Calculated properties

| Crystal | Space group | Theory | Result |
|---|---|---|---|
| InV(BF<sub>4</sub>)F<sub>2</sub> | P1 | r²SCAN+U+rVV10 | electrons per atom (filled shells, In 5s) 1.8; band centre from the valence band top (filled shells, In 5s) -2.28 eV; electrons per atom (filled shells, In 5p) 0.5; band centre from the valence band top (filled shells, In 5p) -4.09 eV; electrons per atom (filled shells, V 3d) 3.4; band centre from the valence band top (filled shells, V 3d) -0.78 eV |
| HfTi<sub>5</sub>N<sub>6</sub> | C2/m | r2SCAN | electrons per atom (filled shells, Hf 5d) 2.3; band centre from the Fermi level (filled shells, Hf 5d) -5.19 eV; electrons per atom (filled shells, Ti 3d) 2.5; band centre from the Fermi level (filled shells, Ti 3d) -3.93 eV; electrons per atom (filled shells, N 2p) 4.2; band centre from the Fermi level (filled shells, N 2p) -5.55 eV |
| Sr2Ag4Ga3Sn | P-4m2 | r2SCAN | electrons per atom (filled shells, Ag 4d) 9.8; band centre from the Fermi level (filled shells, Ag 4d) -5.26 eV; electrons per atom (filled shells, Ga 4s) 1.5; band centre from the Fermi level (filled shells, Ga 4s) -6.19 eV; electrons per atom (filled shells, Ga 4p) 2.6; band centre from the Fermi level (filled shells, Ga 4p) -2.33 eV |
| Rb<sub>3</sub>SbAt | C2/m | r²SCAN+rVV10 | electrons per atom (filled shells, Rb 4p) 6.0; band centre from the valence band top (filled shells, Rb 4p) -12.81 eV; electrons per atom (filled shells, Sb 5s) 1.8; band centre from the valence band top (filled shells, Sb 5s) -8.07 eV; electrons per atom (filled shells, Sb 5p) 4.4; band centre from the valence band top (filled shells, Sb 5p) -1.16 eV |